Relaxed structures from a DFT study of Sr on Hf's site next to interstitial H in HfZrO4 (Pc)

They can include metastable forms and reference structures, such as a clean host or a free molecule. Learned potentials proposed many of the starting structures, and made any amorphous part.

A periodic cell (HHf23O96SrZr24, charge -3), relaxed in r2SCAN:
145
Lattice="-5.2808 -10.1022 5.078 -5.2348 5.0511 -10.1561 5.2962 -5.0511 -10.1561" pbc="T T T"
Zr -0.108 -1.194 -17.773
O -1.38 0.194 -16.489
O -1.35 -4.83 -16.436
O -0.662 -2.167 -15.908
Hf -2.399 -6.26 -15.239
Hf 0.209 -3.882 -15.227
Hf -2.422 -1.171 -15.236
O -3.791 -5.264 -13.958
O -3.79 -0.194 -13.968
O -1.183 0.197 -13.979
O -1.177 -4.85 -13.942
O -4.488 -2.884 -13.456
O -4.558 -7.962 -13.371
O -1.924 -7.213 -13.365
O 0.718 -2.901 -13.398
O -1.901 -2.169 -13.415
Zr -2.725 -8.953 -12.688
Zr -5.392 -6.235 -12.714
Zr -0.117 -6.237 -12.709
Zr -2.745 -3.883 -12.702
Zr 2.522 -3.874 -12.694
Zr -0.131 -1.189 -12.721
Zr -2.762 1.198 -12.684
O -4.038 -10.284 -11.419
O -1.433 -9.954 -11.395
O -4.005 -5.262 -11.422
O 1.26 -5.242 -11.414
O -1.361 -4.856 -11.41
O 3.893 -4.858 -11.405
O -3.957 -0.237 -11.402
O -1.374 0.159 -11.446
O -5.829 -2.307 -11.019
O -5.972 -7.229 -10.882
O -0.694 -7.224 -10.874
O -0.66 -2.18 -10.855
O -3.32 -7.923 -10.839
O -3.247 -2.917 -10.835
O 1.959 -2.885 -10.833
O -3.314 2.178 -10.835
Hf -5.087 -8.919 -10.179
Hf -2.425 -6.223 -10.165
Hf -5.045 -3.897 -10.177
Hf 0.207 -3.878 -10.159
Hf -2.428 -1.185 -10.16
Hf -5.073 1.139 -10.153
Hf -2.478 -11.276 -10.141
Hf 0.173 -8.903 -10.138
Hf 2.842 -6.22 -10.124
O -3.878 -10.297 -8.905
O -1.26 -9.875 -8.9
O -3.796 -5.255 -8.88
O 1.455 -5.207 -8.883
O -6.416 -4.908 -8.891
O -1.184 -4.843 -8.895
O 4.087 -4.846 -8.872
O -3.799 -0.192 -8.886
O -1.169 0.189 -8.919
O 1.28 -10.188 -8.786
O -6.394 0.262 -8.787
O -4.571 -7.939 -8.369
O -7.199 -7.227 -8.357
O -1.917 -7.207 -8.361
O -4.562 -2.876 -8.363
O 0.725 -7.85 -8.341
O 3.332 -7.19 -8.286
O 0.697 -2.882 -8.315
O -1.92 -2.155 -8.315
O -4.527 2.182 -8.31
O -1.983 -12.212 -8.248
O -7.159 -2.144 -7.886
Zr -2.78 -8.917 -7.666
Zr -8.059 -3.902 -7.651
Zr -0.163 -11.235 -7.616
Zr 2.495 -8.941 -7.621
Zr -5.399 -6.239 -7.612
Zr -0.143 -6.21 -7.612
Zr -2.788 -3.858 -7.611
Zr 2.492 -3.85 -7.602
Zr -5.405 -1.179 -7.556
Zr -0.144 -1.173 -7.614
Zr -2.768 1.175 -7.617
O -3.994 -10.326 -6.379
O -1.382 -9.899 -6.359
O 1.254 -10.306 -6.298
O -9.277 -5.251 -6.322
O -4.035 -5.239 -6.326
O 1.23 -5.229 -6.327
O -6.643 -4.857 -6.33
O -1.412 -4.857 -6.343
O -3.999 -0.179 -6.319
O -1.363 0.19 -6.349
O -3.333 -7.909 -5.908
O -6.019 -7.281 -5.874
O -0.689 -12.285 -5.75
O 1.94 -7.909 -5.795
O -0.696 -7.241 -5.808
O -3.323 -2.851 -5.799
O 1.931 -2.863 -5.759
O -0.694 -2.184 -5.77
O -3.361 2.185 -5.778
O -8.592 -2.908 -5.688
O -5.877 -2.127 -5.594
Hf -5.085 -8.953 -5.184
Hf 0.206 -13.984 -5.066
Hf -2.425 -11.288 -5.111
Hf 0.207 -8.917 -5.078
Hf -7.676 -6.217 -5.056
Hf -2.463 -6.237 -5.088
Hf 0.178 -3.878 -5.056
Hf -2.433 -1.159 -5.074
Hf -5.068 -3.896 -5.012
O -3.849 -10.309 -3.854
O -1.182 -9.939 -3.859
O -1.199 -4.894 -3.853
O -9.086 -5.261 -3.801
O -3.773 -5.225 -3.804
O -6.439 -4.89 -3.789
O -3.839 -0.189 -3.812
O -1.233 0.22 -3.81
O -4.538 -7.856 -3.607
O -1.958 -12.256 -3.258
O -1.896 -7.263 -3.332
O -1.942 -2.163 -3.252
O -7.155 -7.242 -3.214
O 0.652 -2.957 -3.194
O -4.547 -2.87 -3.234
Zr -2.838 -8.928 -2.638
Zr -0.148 -6.228 -2.538
Zr -2.769 -3.89 -2.491
Zr -0.182 -1.203 -2.511
Zr -5.317 -6.417 -2.379
O -3.991 -10.318 -1.266
O -1.428 -9.898 -1.302
O -3.871 -7.753 -1.325
O -4.168 -5.061 -1.321
O -1.266 -4.751 -1.329
O -3.33 -2.84 -0.658
O -0.695 -2.152 -0.62
O -6.068 -7.248 -0.536
Hf -2.469 -11.243 -0.008
Hf -4.966 -8.932 0.061
Sr -2.545 -6.386 0.053
H -2.976 -8.689 0.517
O -3.975 -10.498 1.307
O -4.638 -7.943 1.896
